Simulation summary

We ran r2SCAN+rVV10 on an O atom (bonded to C, and to Al of the surface; O-C 1.21 Å, O-surface Al 1.87 Å; one of 2 alike) of intact adsorbed Mo(CO)6 on clean (10-10)-oriented AlN surface (coverage 1.08 per nm²) (remark: a bond of the surface opens) and found that its height above the adsorbate-free surface's top heavy atom is 1.9 Å.
We ran r2SCAN+rVV10 on an N atom (in C12H30N4W; bonded to 2 C and W, and to Hf of the surface; N-C 1.47 to 1.48 Å, N-W 2.17 Å, N-surface Hf 2.47 Å) of reacted W(NtBu)2(NMe2)2 (turned into C12H31N4OW (with OH from the slab, on Hf and O)) on hydroxylated (-111) surface of monoclinic HfO2 with 2.3 terminal and 2.3 bridging OH groups per nm² (coverage 0.57 per nm²) (remark: other products may be lower) and found that its height above the adsorbate-free surface's top heavy atom is 0.7 Å.
When an O atom (bonded to C; O-C 1.16 Å; one of 3 alike) of intact adsorbed Ni(CO)4 on clean NiSi(010) slab (Miller indices referred to the Pnma cell with b shortest) (coverage 0.89 per nm²) is calculated with r2SCAN+rVV10 (remark: the thin slab distorts; the surface is metastable, as it has a lower form; partly dissociated, with a bond stretched by over 18%; at best metastable, as a reacted form is lower), the height above the adsorbate-free surface's top heavy atom is 2.8 Å.
When a Cl atom (in Cl4Mo; bonded to Mo, and to Ir of the surface; Cl-Mo 2.50 Å, Cl-surface Ir 2.40 Å; one of 2 alike) of reacted MoCl5 (split into Cl4Mo (on Ir and O) and Cl (on Ir)) on Ir(111) surface with a 1/4 ML (2×2) oxygen overlayer in fcc hollow sites (coverage 0.98 per nm²) is calculated with r2SCAN+rVV10 (remark: other products may be lower), the height above the adsorbate-free surface's top heavy atom is 1.1 Å.